formula	space group	measured	functional	remark	formation energy [eV atom⁻¹]
MnGa2Al6	P-62c	-	SOGGA	-	-0.04
Mg2Hg3S5	I-4m2	-	PBEsol+D3(BJ)	doubtful: it relaxed to a cell whose proportions differ from the given one's by over 8%	-0.91
NbCrPt6	P-6m2	-	DFT-r2SCAN	doubtful: two programs disagree under PBEsol	-0.49
Ba4Cu8SnBiAs6	I-42m	-	DFT-PBEsol	-	-0.49
CaLa2TiO6	R-3	-	DFT-HSE06	-	-3.44
B4PNSb2	Pmm2	-	TM	doubtful: it includes the strain energy of another functional's geometry	0.42
Ba3Al2O6	I4/mmm	Ba3Al2O6 (Pa-3): formation enthalpy = -845.58 kcal/mol (298 K)	SevenNet-0 (machine-learned potential)	-	-2.79
YbRu3B2	P6/mmm	-	TPSS	-	-0.32